We ran r²SCAN+rVV10 on the (0001) surface of TlHf2BTe2 (P-3m1) and found that its work function is 2.9 eV.
When the (001) surface plane of monoclinic CsHf2Te4 (P2/m) is calculated with r²SCAN+rVV10, the work function is 0.7 eV.
We ran DFT-r2SCAN on the (110) surface plane of cubic Co2ZrGe (Fm-3m) and found that its work function is 4.0 eV.
When the (111) surface of Sr2FeMoO6 (Fm-3m) is calculated with DFT-r2SCAN, the work function is 3.2 eV.
We ran DFT-r2SCAN on the (111) surface of Pt4Au3In (P4/mmm) and found that its work function is 5.0 eV.
When the (211) surface plane of cubic ScPd (Pm-3m) is calculated with DFT-r2SCAN, the work function is 3.4 eV.
When the (11-20) surface plane of rhombohedral Cs12Pd5C10 (R-3) is calculated with DFT-r2SCAN, the work function is 2.2 eV.
When the (100) surface plane of orthorhombic Pd8Cu7In3 (Cmmm) is calculated with r²SCAN+rVV10, the work function is 4.6 eV.